Relaxed structures from a DFT study of N on As's site at the As core of the perfect 60° dislocation in GaAs (F-43m)

They can include metastable forms and reference structures, such as a clean host or a free molecule. Learned potentials proposed many of the starting structures, and made any amorphous part.

The defect in the dipole's cell (As287Ga288N, charge -1, net moment 1 μB), relaxed in r2SCAN:
576
Lattice="18.9511 -19.7375 -0.8986 22.6495 19.7375 0.508 0 0 16.0337" pbc="T T T"
As 24.82 -0.43 -0.231
As 23.01 -3.711 0.007
Ga 18.293 -2.885 -0.018
Ga 25.318 -2.869 0.008
Ga 23.181 -6.175 0.139
As 16.043 -3.753 0.056
As 20.645 -16.858 0.208
Ga 23.025 -16.03 0.203
As 23.19 -13.563 0.235
As 25.609 -10.283 0.23
Ga 20.928 -9.454 0.222
As 20.872 -6.993 0.161
As 27.96 -6.924 0.204
Ga 16.26 -6.189 0.218
As 30.343 -3.435 0.182
Ga 16.122 -16.031 0.267
As 16.275 -13.577 0.327
Ga 25.556 -12.775 0.252
Ga 18.579 -12.74 0.266
As 18.623 -10.284 0.267
Ga 27.955 -9.443 0.271
Ga 30.303 -5.988 0.276
Ga 14.063 -9.481 0.387
As 14.012 -7.063 0.4
Ga 11.639 -3.034 0.436
As 11.134 -0.657 0.358
As 11.761 -10.236 0.481
Ga 32.886 -2.734 0.494
Ga 9.49 -6.364 0.625
As 9.453 -3.989 0.618
As 7.17 -7.042 0.717
As 40.436 -0.432 0.662
As 33.517 -0.312 0.724
Ga 35.923 0.451 0.682
Ga 5.268 -2.863 0.82
As 36.461 2.879 0.835
Ga 34.429 7.084 0.947
Ga 8.169 0.25 1.01
Ga 1.203 0.444 1.046
Ga 32.133 3.976 1.009
As 5.733 -0.446 1.052
As 8.831 2.691 1.112
As 32.127 6.369 1.061
As 29.896 3.122 1.159
Ga 27.561 7.083 1.25
Ga 29.812 10.292 1.169
Ga 11.356 3.438 1.266
As 11.317 5.992 1.251
Ga 13.652 6.92 1.33
As 13.66 9.442 1.277
As 27.522 9.502 1.263
Ga 25.348 13.596 1.337
Ga 25.447 3.742 1.413
As 18.409 6.153 1.41
As 25.314 6.189 1.355
Ga 20.715 6.985 1.405
As 20.676 9.447 1.377
Ga 16.004 10.272 1.351
Ga 22.982 10.286 1.351
As 23.042 12.743 1.378
As 16.069 12.761 1.355
Ga 18.429 13.562 1.398
As 25.574 16.044 1.389
As 16.255 2.835 1.467
As 23.21 2.86 1.506
Ga 18.557 3.686 1.494
As 18.634 16.026 1.458
Ga 21.008 16.868 1.469
As 14.445 -0.541 1.55
As 21.357 -0.442 1.748
Ga 16.674 0.387 1.671
Ga 23.615 0.418 1.731
As 28.274 -0.354 1.772
As 19.493 -3.717 2.011
Ga 21.776 -2.885 1.976
Ga 30.277 0.897 2.037
As 26.602 -3.657 2.056
Ga 14.918 -2.93 2.071
Ga 28.952 -2.766 2.117
Ga 19.537 -16.023 2.222
Ga 22.04 -12.739 2.24
As 22.093 -10.272 2.228
Ga 24.426 -9.461 2.225
As 17.413 -7.009 2.224
As 24.389 -6.983 2.16
Ga 19.693 -6.17 2.156
Ga 26.716 -6.138 2.184
As 17.2 -16.878 2.259
As 19.709 -13.564 2.263
Ga 15.176 -12.726 2.345
As 29.121 -10.325 2.293
Ga 17.477 -9.456 2.273
As 31.481 -6.888 2.31
As 15.193 -10.293 2.377
Ga 12.869 -6.265 2.42
As 12.739 -3.854 2.418
Ga 10.635 -9.512 2.538
Ga 33.859 -6.118 2.455
As 34.029 -3.635 2.505
As 10.612 -7.116 2.606
Ga 36.467 -2.856 2.572
Ga 6.083 -6.213 2.747
Ga 8.472 -3.106 2.735
As 36.982 -0.422 2.678
Ga 39.361 0.424 2.675
As 6.173 -3.783 2.84
Ga 32.572 0.729 2.768
Ga 35.453 3.808 2.854
As 35.526 6.237 2.932
As 2.292 -0.415 3.036
As 33.167 3.09 2.98
As 9.057 -0.744 3.078
Ga 4.671 0.424 3.063
As 5.21 2.852 3.099
Ga 7.663 3.584 3.119
Ga 30.991 7.12 3.092
As 30.963 9.522 3.148
Ga 28.761 3.91 3.181
As 7.767 6.085 3.154
As 28.713 6.318 3.238
Ga 10.141 6.882 3.234
As 12.671 2.702 3.312
As 24.114 9.457 3.35
Ga 12.49 10.319 3.261
Ga 26.394 10.309 3.282
As 26.432 12.744 3.328
Ga 13.15 0.235 3.435
As 26.597 2.913 3.423
Ga 14.989 3.636 3.428
As 14.881 6.121 3.358
As 21.883 6.16 3.415
Ga 17.209 6.967 3.4
Ga 24.162 7.007 3.364
As 17.185 9.445 3.363
Ga 19.515 10.267 3.381
As 19.583 12.734 3.397
Ga 21.915 13.568 3.392
As 22.137 16.025 3.449
Ga 24.485 16.888 3.417
As 19.765 2.857 3.524
Ga 22.04 3.702 3.495
As 17.894 -0.447 3.722
Ga 20.155 0.409 3.714
Ga 27.043 0.494 3.725
As 24.817 -0.433 3.777
As 23 -3.711 4.013
Ga 18.325 -2.882 4.006
Ga 25.311 -2.872 4.015
Ga 23.178 -6.175 4.146
As 16.087 -3.753 4.096
As 20.651 -16.865 4.214
Ga 23.031 -16.038 4.211
As 23.193 -13.57 4.241
As 25.611 -10.295 4.237
Ga 20.924 -9.453 4.228
As 20.869 -6.992 4.168
As 27.959 -6.927 4.212
Ga 16.264 -6.192 4.233
As 30.342 -3.436 4.189
Ga 16.119 -16.029 4.276
As 16.271 -13.576 4.336
Ga 25.562 -12.792 4.258
Ga 18.575 -12.737 4.273
As 18.617 -10.281 4.274
Ga 27.955 -9.447 4.279
Ga 30.302 -5.99 4.284
Ga 14.064 -9.478 4.398
As 14.01 -7.056 4.405
Ga 11.636 -3.022 4.444
As 11.137 -0.648 4.386
As 11.779 -10.279 4.522
Ga 32.884 -2.732 4.502
Ga 9.474 -6.364 4.637
As 7.163 -7.05 4.734
As 9.46 -3.984 4.743
As 40.446 -0.433 4.666
As 33.515 -0.308 4.733
Ga 35.919 0.46 4.689
As 36.455 2.891 4.843
Ga 5.192 -2.859 4.878
Ga 32.131 3.971 5.018
Ga 34.439 7.053 4.971
As 5.723 -0.446 5.076
Ga 8.147 0.313 5.069
Ga 1.215 0.436 5.05
As 8.828 2.726 5.142
As 32.127 6.362 5.072
As 29.896 3.115 5.169
Ga 29.814 10.281 5.175
Ga 11.36 3.443 5.28
As 11.318 5.995 5.261
Ga 13.653 6.922 5.34
Ga 27.559 7.08 5.258
As 13.662 9.443 5.286
As 27.521 9.499 5.271
Ga 25.342 13.59 5.35
Ga 25.446 3.74 5.422
As 18.406 6.151 5.419
As 25.312 6.187 5.364
Ga 20.712 6.982 5.415
As 20.672 9.445 5.387
Ga 16.007 10.273 5.359
Ga 22.977 10.283 5.362
As 23.037 12.74 5.389
As 16.073 12.762 5.362
Ga 18.435 13.562 5.405
As 25.526 16.04 5.425
As 16.251 2.833 5.476
As 23.209 2.859 5.515
Ga 18.554 3.684 5.503
As 18.652 16.027 5.464
Ga 21.037 16.865 5.472
As 14.442 -0.547 5.56
Ga 16.67 0.384 5.679
Ga 23.614 0.418 5.74
As 21.357 -0.443 5.758
As 28.274 -0.357 5.781
As 19.502 -3.717 6.038
Ga 21.782 -2.885 5.993
As 26.6 -3.659 6.062
Ga 14.918 -2.933 6.09
Ga 28.95 -2.768 6.123
Ga 30.277 0.893 6.05
Ga 19.538 -16.024 6.225
Ga 22.04 -12.739 6.245
As 22.092 -10.273 6.233
Ga 24.425 -9.462 6.228
As 17.416 -7.011 6.238
As 24.389 -6.984 6.164
Ga 19.695 -6.171 6.166
Ga 26.716 -6.139 6.191
As 17.201 -16.879 6.263
As 19.709 -13.565 6.267
As 29.121 -10.328 6.303
Ga 17.478 -9.457 6.286
As 31.481 -6.889 6.318
Ga 15.175 -12.724 6.356
As 15.193 -10.29 6.389
Ga 12.867 -6.261 6.427
As 12.734 -3.85 6.432
Ga 33.859 -6.119 6.461
As 34.03 -3.635 6.509
Ga 10.635 -9.509 6.555
As 10.61 -7.112 6.616
Ga 36.468 -2.856 6.57
As 36.984 -0.421 6.679
Ga 39.363 0.423 6.678
Ga 6.082 -6.215 6.767
Ga 8.47 -3.103 6.84
Ga 32.572 0.729 6.78
As 6.172 -3.785 6.864
Ga 35.453 3.806 6.875
As 33.166 3.09 6.992
As 35.528 6.234 6.964
As 9.059 -0.74 7.104
As 2.285 -0.415 7.054
Ga 4.66 0.425 7.081
As 5.208 2.851 7.115
Ga 30.992 7.12 7.101
Ga 7.66 3.584 7.153
Ga 28.762 3.909 7.19
As 7.766 6.084 7.174
As 28.713 6.318 7.245
Ga 10.142 6.877 7.248
As 30.964 9.521 7.157
As 12.667 2.697 7.325
Ga 12.49 10.317 7.271
Ga 26.394 10.308 7.292
As 26.431 12.743 7.34
Ga 13.14 0.227 7.441
As 26.599 2.913 7.432
Ga 14.985 3.631 7.438
As 14.879 6.117 7.368
As 21.882 6.158 7.424
Ga 17.206 6.964 7.41
Ga 24.161 7.005 7.373
As 17.184 9.443 7.372
As 24.114 9.456 7.359
Ga 19.513 10.266 7.392
As 19.581 12.732 7.407
Ga 21.912 13.567 7.405
As 19.762 2.854 7.533
Ga 22.038 3.7 7.505
As 22.134 16.024 7.475
Ga 24.479 16.886 7.463
As 17.889 -0.449 7.732
Ga 20.151 0.406 7.723
Ga 27.044 0.494 7.734
As 24.819 -0.433 7.786
As 23.01 -3.712 8.024
Ga 18.308 -2.885 8.024
Ga 25.318 -2.872 8.024
As 16.064 -3.753 8.127
As 20.646 -16.859 8.223
Ga 23.026 -16.031 8.22
As 23.19 -13.564 8.249
As 25.609 -10.284 8.244
Ga 20.927 -9.455 8.236
As 20.872 -6.994 8.177
As 27.959 -6.924 8.22
Ga 16.263 -6.19 8.243
Ga 23.181 -6.176 8.154
As 30.343 -3.435 8.196
Ga 16.123 -16.032 8.282
As 16.275 -13.578 8.343
Ga 25.556 -12.776 8.265
Ga 18.579 -12.741 8.28
As 18.622 -10.285 8.281
Ga 27.955 -9.444 8.286
Ga 30.302 -5.988 8.291
Ga 14.061 -9.474 8.409
As 14.01 -7.054 8.412
As 11.139 -0.654 8.414
Ga 11.628 -3.036 8.47
Ga 32.887 -2.734 8.508
As 11.765 -10.242 8.559
As 7.172 -7.044 8.749
Ga 9.487 -6.351 8.653
As 40.437 -0.433 8.675
As 33.519 -0.312 8.74
Ga 35.924 0.451 8.696
As 9.45 -3.978 8.855
Ga 5.254 -2.869 8.928
As 36.462 2.878 8.852
Ga 32.133 3.977 9.03
Ga 34.432 7.081 8.994
As 5.713 -0.447 9.096
Ga 8.137 0.263 9.107
Ga 1.204 0.443 9.061
As 32.127 6.369 9.084
As 8.822 2.689 9.171
As 29.896 3.124 9.181
Ga 29.814 10.289 9.182
Ga 11.351 3.419 9.298
As 11.315 5.98 9.273
Ga 13.648 6.912 9.35
Ga 27.561 7.082 9.266
As 13.658 9.437 9.295
As 27.523 9.501 9.28
Ga 25.448 3.742 9.43
As 18.404 6.147 9.428
As 25.314 6.188 9.373
Ga 20.711 6.981 9.424
As 20.674 9.444 9.396
Ga 16.003 10.269 9.368
Ga 22.98 10.283 9.372
As 23.038 12.741 9.4
As 16.068 12.759 9.371
Ga 18.428 13.56 9.413
Ga 25.344 13.593 9.361
As 16.247 2.824 9.485
As 23.211 2.859 9.523
Ga 18.55 3.68 9.513
As 18.634 16.026 9.471
As 25.565 16.041 9.458
Ga 21.01 16.866 9.48
As 14.429 -0.553 9.571
Ga 16.662 0.375 9.69
Ga 23.617 0.419 9.748
As 21.36 -0.443 9.765
As 28.276 -0.353 9.789
As 19.509 -3.719 10.042
Ga 21.788 -2.885 9.999
As 26.604 -3.656 10.072
Ga 14.872 -2.934 10.125
Ga 28.954 -2.765 10.132
Ga 30.278 0.898 10.055
Ga 19.536 -16.022 10.236
As 22.093 -10.271 10.243
Ga 24.425 -9.459 10.239
As 17.418 -7.015 10.244
As 24.39 -6.981 10.175
Ga 19.696 -6.173 10.175
Ga 26.717 -6.137 10.2
As 17.201 -16.88 10.273
As 19.709 -13.564 10.277
Ga 22.04 -12.737 10.254
As 29.12 -10.324 10.31
Ga 17.482 -9.46 10.292
As 31.48 -6.888 10.326
Ga 15.179 -12.726 10.363
As 15.198 -10.292 10.393
Ga 12.862 -6.253 10.424
Ga 33.858 -6.12 10.47
As 12.672 -3.852 10.493
As 34.026 -3.636 10.519
Ga 10.619 -9.441 10.597
Ga 36.462 -2.857 10.583
As 10.585 -7.023 10.681
As 36.983 -0.425 10.691
Ga 39.36 0.423 10.689
Ga 6.069 -6.224 10.781
Ga 32.573 0.727 10.785
As 6.231 -3.806 10.927
Ga 35.457 3.798 10.877
As 33.169 3.088 10.999
As 35.535 6.224 10.962
Ga 8.578 -3.234 11.098
As 2.274 -0.413 11.06
Ga 4.649 0.434 11.097
As 5.203 2.86 11.122
Ga 30.997 7.133 11.112
As 9.018 -0.812 11.162
Ga 7.651 3.607 11.152
Ga 28.764 3.92 11.201
As 7.762 6.1 11.176
As 30.968 9.537 11.166
As 12.65 2.653 11.343
As 28.718 6.33 11.256
Ga 10.141 6.882 11.251
Ga 12.489 10.319 11.278
Ga 26.398 10.307 11.302
As 26.601 2.92 11.441
Ga 14.971 3.606 11.448
As 14.871 6.1 11.376
As 21.884 6.159 11.433
Ga 17.199 6.954 11.418
Ga 24.164 7.007 11.382
As 17.179 9.435 11.38
As 24.118 9.456 11.369
Ga 19.508 10.261 11.399
As 19.575 12.729 11.414
As 26.424 12.738 11.351
Ga 21.905 13.565 11.411
Ga 13.117 0.17 11.47
As 19.766 2.854 11.54
Ga 22.04 3.702 11.512
As 22.111 16.024 11.474
Ga 24.447 16.891 11.453
As 17.896 -0.45 11.737
Ga 20.156 0.407 11.729
Ga 27.046 0.499 11.743
As 24.821 -0.429 11.794
As 23.011 -3.71 12.033
Ga 18.321 -2.883 12.024
Ga 25.319 -2.869 12.033
As 16.084 -3.763 12.112
As 20.645 -16.859 12.232
Ga 23.024 -16.027 12.23
Ga 20.928 -9.454 12.246
As 20.874 -6.993 12.186
As 27.96 -6.923 12.229
Ga 16.261 -6.201 12.249
Ga 23.182 -6.174 12.164
As 30.343 -3.435 12.206
Ga 16.122 -16.032 12.292
As 23.19 -13.561 12.259
Ga 25.556 -12.775 12.275
Ga 18.58 -12.739 12.29
As 18.623 -10.284 12.291
As 25.609 -10.283 12.254
Ga 27.955 -9.443 12.295
Ga 30.302 -5.988 12.3
As 16.276 -13.578 12.352
Ga 14.07 -9.473 12.413
As 14.005 -7.055 12.415
As 11.099 -0.737 12.429
As 11.782 -10.268 12.539
Ga 11.339 -3.17 12.511
Ga 32.884 -2.733 12.518
Ga 9.488 -5.954 12.664
N 9.489 -3.963 12.714
As 40.435 -0.433 12.685
As 33.516 -0.311 12.749
Ga 35.922 0.451 12.706
As 7.244 -6.952 12.75
Ga 5.162 -2.87 12.903
As 36.461 2.879 12.861
Ga 32.134 3.973 13.035
Ga 34.437 7.06 12.987
As 5.703 -0.45 13.097
Ga 8.129 0.333 13.106
Ga 1.201 0.444 13.07
As 32.129 6.365 13.089
As 8.822 2.738 13.162
As 29.897 3.12 13.187
Ga 29.868 10.357 13.192
Ga 11.355 3.441 13.3
As 11.316 5.993 13.278
Ga 27.58 7.118 13.275
As 13.659 9.44 13.302
As 27.564 9.548 13.287
Ga 25.455 3.757 13.438
As 18.404 6.147 13.435
As 25.331 6.209 13.381
Ga 13.651 6.918 13.355
Ga 20.71 6.981 13.431
As 20.671 9.443 13.403
Ga 16.004 10.27 13.375
Ga 22.975 10.281 13.379
As 23.029 12.738 13.407
As 16.068 12.759 13.379
Ga 18.428 13.56 13.422
Ga 25.332 13.589 13.369
As 25.502 16.039 13.447
As 16.251 2.825 13.493
As 23.218 2.869 13.531
Ga 18.553 3.681 13.519
As 18.634 16.025 13.481
Ga 21.009 16.867 13.49
As 14.441 -0.545 13.573
Ga 16.673 0.378 13.693
As 21.363 -0.438 13.773
As 28.275 -0.354 13.798
Ga 23.62 0.425 13.756
As 19.508 -3.717 14.048
Ga 21.788 -2.881 14.008
As 26.604 -3.656 14.082
Ga 14.852 -2.937 14.056
Ga 28.953 -2.765 14.142
Ga 30.278 0.896 14.066
Ga 19.536 -16.022 14.245
Ga 24.425 -9.458 14.248
As 24.39 -6.981 14.184
Ga 19.697 -6.171 14.182
Ga 26.717 -6.137 14.209
As 17.201 -16.879 14.283
As 19.71 -13.563 14.287
Ga 22.04 -12.736 14.265
As 22.093 -10.271 14.253
As 29.121 -10.323 14.319
Ga 17.483 -9.459 14.302
As 17.419 -7.014 14.253
As 31.48 -6.888 14.335
Ga 15.179 -12.726 14.37
As 15.198 -10.292 14.401
As 12.666 -3.883 14.413
Ga 10.61 -9.444 14.524
Ga 12.87 -6.284 14.452
Ga 33.858 -6.119 14.479
As 34.026 -3.636 14.528
Ga 8.655 -3.257 14.46
As 10.575 -7.023 14.571
Ga 36.462 -2.857 14.593
As 36.983 -0.425 14.7
Ga 39.36 0.423 14.699
Ga 6.083 -6.2 14.763
As 6.285 -3.782 14.804
Ga 32.573 0.728 14.795
Ga 35.457 3.799 14.886
As 9.087 -0.838 15.037
As 33.169 3.088 15.007
As 35.534 6.226 14.968
As 2.272 -0.412 15.069
Ga 4.648 0.434 15.094
As 5.203 2.86 15.128
Ga 30.995 7.129 15.114
Ga 7.653 3.609 15.162
Ga 28.763 3.918 15.205
As 7.762 6.102 15.187
As 30.963 9.533 15.175
As 12.674 2.699 15.339
As 28.717 6.328 15.262
Ga 10.14 6.884 15.261
Ga 12.49 10.319 15.286
Ga 26.403 10.316 15.304
As 26.6 2.919 15.448
As 14.88 6.119 15.383
As 21.886 6.161 15.439
Ga 17.207 6.965 15.426
Ga 24.165 7.011 15.387
As 17.183 9.443 15.388
As 24.122 9.461 15.372
Ga 19.511 10.266 15.408
As 19.576 12.732 15.424
As 26.437 12.749 15.351
Ga 21.905 13.567 15.421
Ga 13.151 0.23 15.461
As 19.766 2.856 15.548
Ga 14.99 3.633 15.454
Ga 22.04 3.704 15.52
As 22.109 16.025 15.487
Ga 24.443 16.892 15.468
As 17.892 -0.446 15.745
Ga 20.154 0.407 15.737
Ga 27.045 0.498 15.75
